DFT (PBE) gives monoclinic PbSi2 (C2/m, #12) (-0.8% biaxial strain in the (001) plane) a maximum first-shell Pb–neighbour separation r_max of 2.970 Å and an ε_⊥ (normal to the (001) plane) of 0.612 %.

DFT (PBE) predicts that cubic MgMn2Se4 (Fd-3m, #227) (spins ferromagnetic) has a largest local magnetic moment (spin contribution) of 2.095 Bohr magnetons.